Calculated properties

Crystal & Symmetry & Functional & Average DOS within approximately ±0.2 eV of the Fermi level [states/eV per atom] & Mean magnitude of the group velocity on the Fermi surface [10⁵ m/s] \\
\hline
tetragonal RhPtTi₂ & #123 & DFT-PBE & 1.217 & 3.335 \\